formula; case; method; remark; formation energy at the electrode's Fermi level (against hcp Ti and hcp Hf) [eV]
Ti on Hf's site in a stack of amorphous HfO2 between TiN(001) electrodes with 5.2 more O per nm²; 2.6 Å from the electrode's outer plane at interface 1, at a site bonded to 1 N + 7 O, 8.6×10¹³ per cm²; LAK; "one site in one model; not checked against measurements"; 1.57